{"compound": "Zr5In3C", "space_group": "P6_3/mcm", "system": "(21-30) surface plane", "method": "DFT-r2SCAN", "work function Φ [eV]": 4.49}
{"compound": "Zn5OS4", "space_group": "I-4m2", "system": "temperature: 300", "method": "DFT-HSE06", "BTE-calculated κ_latt in the direction of easiest heat flow at 300 K (DFT-HSE06) [W/(m K)]": 15.53, "directionally averaged lattice thermal conductivity κL of the isotopically pure crystal at 300 K from the HSE06 phonon BTE [W/(m K)]": 15.05, "four-phonon scattering rate normalized to the total rate for heat-carrying phonons at 300 K (BTE at the HSE06 level) [%]": 12.9, "cutoff MFP giving half of the total lattice thermal conductivity at 300 K by the BTE with the HSE06 hybrid functional [nm]": 194.9, "a-axis lattice thermal conductivity at 300 K (BTE, HSE06) [W/(m K)]": 15.53, "lattice thermal conductivity κb at 300 K from HSE06 BTE calculations [W/(m K)]": 15.53}